Calculated properties

PET-MAD-S 1.6 (machine-learned potential) run on hexagonal CuAl2SiN4 in No. 187, neutral Al(Cu), 32-atom simulation cell, with respect to the elemental phases finished: defect formation energy = -5.18 eV
DFT-PBE run on antifluorite K2S finished: longitudinal speed of sound in a polycrystal = 4.209 km/s, transverse speed of sound in a polycrystal = 2.340 km/s, elastic Debye temperature = 237.9 K
DFT-PBE run on monoclinic ordered MgS0.6Se0.4(010) slab in No. 8, 6.1 Å thick layer finished: electron affinity = 3.12 eV
DFT-PBEsol run on monoclinic ordered ZnSi0.5Ge0.5N2 in No. 7 finished: hole mass (harmonic mean over directions) = 0.701 m_e